Computed values

## Pd2Cu (I4/mmm), Ag substituting for Cu, 1 in 9
DFT (LDA) results
remark: doubtful
D(E) averaged from about 0.4 eV below to about 0.4 eV above EF: 1.165 states/eV per atom

## Cu3AgO4 (Fmmm, no. 69)
DFT-HSE06 results
D(E) averaged from about 0.4 eV below to about 0.4 eV above EF: 0.272 states/eV per atom
isotropic shear modulus μ (Hill approximation): 17.60 GPa
Young's modulus (Voigt–Reuss–Hill average): 50.63 GPa
frequency of the highest optical mode at Γ in the computed cell: 558.3 cm⁻¹
alloy formation enthalpy from the P42/mmc parent compounds AgO and CuO: -42.69 meV atom⁻¹
VRH Poisson's ratio: 0.438

## gamma-titanium aluminide
r2SCAN+SOC results
D(E) averaged from about 0.4 eV below to about 0.4 eV above EF: 0.807 states/eV per atom

## CuAu2Sn4 (P-1)
SOGGA results
D(E) averaged from about 0.4 eV below to about 0.4 eV above EF: 0.370 states/eV per atom

## Y8P3S4 (C2/m, no. 12)
vdW-DF3-opt1 results
D(E) averaged from about 0.4 eV below to about 0.4 eV above EF: 0.373 states/eV per atom

## YCu3P2 (P-1, no. 2), neutral yttrium vacancy defect, calculated in a cell of 24 atoms
DFT-PBEsol results
D(E) averaged from about 0.4 eV below to about 0.4 eV above EF: 0.233 states/eV per atom

## beta1-Cu3Al (Fm-3m, no. 225), substitutional palladium on the aluminum site, 1 in every 8 substituted
DFT-r2SCAN results
D(E) averaged from about 0.4 eV below to about 0.4 eV above EF: 0.261 states/eV per atom

## Pd3In (Pm-3m, no. 221), substitutional molybdenum on the indium site, 1 in every 8 substituted
AM05 results
D(E) averaged from about 0.4 eV below to about 0.4 eV above EF: 0.640 states/eV per atom

## Y2PtZn3 (Pmm2, no. 25), neutral zinc vacancy defect (next to 3 Zn), calculated in a cell of 24 atoms
DFT (LDA) results
D(E) averaged from about 0.4 eV below to about 0.4 eV above EF: 0.690 states/eV per atom

## ordered Sn0.5Ge0.25Si0.25 (P63mc, no. 186), neutral germanium on the silicon site, calculated in a cell of 32 atoms
DFT-HSE06 results
D(E) averaged from about 0.4 eV below to about 0.4 eV above EF: 0.146 states/eV per atom

## SrIr2GaSn (P4/nmm, no. 129), neutral iridium vacancy defect (4-fold site), calculated in a cell of 30 atoms
DFT-PBEsol results
D(E) averaged from about 0.4 eV below to about 0.4 eV above EF: 0.507 states/eV per atom

## TaV2Mn3 (P4/mmm, no. 123), neutral manganese vacancy defect (next to 6 Mn, 4 Ta and 4 V), calculated in a cell of 24 atoms
DFT-PBEsol results
D(E) averaged from about 0.4 eV below to about 0.4 eV above EF: 0.571 states/eV per atom

## SnMoSe3Te (P3m1, no. 156), substitutional bismuth on the tellurium site, 1 in every 4 substituted
HSEsol results
D(E) averaged from about 0.4 eV below to about 0.4 eV above EF: 0.180 states/eV per atom

## MgScNi4 (F-43m, no. 216)
vdW-DF results
D(E) averaged from about 0.4 eV below to about 0.4 eV above EF: 0.820 states/eV per atom

## Y2GaSnGe (P21/m), neutral Y vacancy, 30-atom cell
HISS results
D(E) averaged from about 0.4 eV below to about 0.4 eV above EF: 0.422 states/eV per atom

## Ba2TiRuO6 (P4/mmm, no. 123), neutral ruthenium on the titanium site, calculated in a cell of 40 atoms
DFT-HSE06 results
D(E) averaged from about 0.4 eV below to about 0.4 eV above EF: 0.054 states/eV per atom
spin polarization near the Fermi level: -98.22 %
total spin moment ms of the cell: 10 μ_B
maximum spin magnetic moment on a single atom: 1.348 μ_B

## BaSr2Ag6 (P6/mmm, no. 191), neutral strontium vacancy defect, calculated in a cell of 27 atoms
HSE12 results
D(E) averaged from about 0.4 eV below to about 0.4 eV above EF: 0.311 states/eV per atom

## PtPdAgB (R3m, no. 160), neutral platinum vacancy defect, calculated in a cell of 28 atoms
DFT-r2SCAN results
D(E) averaged from about 0.4 eV below to about 0.4 eV above EF: 0.225 states/eV per atom

## AuCu2In (I-4m2, no. 119)
DFT-HSE06 results
D(E) averaged from about 0.4 eV below to about 0.4 eV above EF: 0.236 states/eV per atom

## AuAg4In7 (Amm2, no. 38), neutral silver vacancy defect, calculated in a cell of 24 atoms
HSE12s results
D(E) averaged from about 0.4 eV below to about 0.4 eV above EF: 0.350 states/eV per atom

## Ni6GeTe2 (I4mm), P substituting for Te (8-fold site), 1 in 8
DFT-r2SCAN results
D(E) averaged from about 0.4 eV below to about 0.4 eV above EF: 0.587 states/eV per atom

## Ir2AuTe4 (Fd-3m), P substituting for Te, 1 in 32
BEEF-vdW results
D(E) averaged from about 0.4 eV below to about 0.4 eV above EF: 0.388 states/eV per atom

## L12 TiPd3 (Pm-3m, no. 221), substitutional antimony on the titanium site, 1 in every 8 substituted
DFT-r2SCAN results
remark: doubtful: the average over energy may be far from the value at the Fermi level itself, and can even change the other way
D(E) averaged from about 0.4 eV below to about 0.4 eV above EF: 0.461 states/eV per atom

## LaIrNi2 (R3m), Ag substituting for Ir, 1 in 8
DFT-r2SCAN results
D(E) averaged from about 0.4 eV below to about 0.4 eV above EF: 0.752 states/eV per atom